Calculated properties

We ran HSE06-D3(BJ)//r²SCAN+rVV10 with a CCSD(T) cluster correction on the etch step (*O)SiF3 + HF(g) + HF(g) → *OH + HF(g) + SiF4(g) (HF breaking the last Si-O back bond, with a second HF as the proton's relay; once the site has reacted with 2 HF) on low-cristobalite SiO2(101) surface with 4.9 F per 100 Å² (1.63 nm² cell) (remark: not checked against measurements; a lower adsorbed state, with the proton already passed, may exist) and found that its pre-reaction coadsorption energy of the two molecules (negative values indicate binding) is -0.80 eV.